Simulation summary

Within PBEsol, Si: silicon with 2 N and 1 H added, in charge state +1, structure 388ba1 is found to have an E − E_start of -0.96 eV.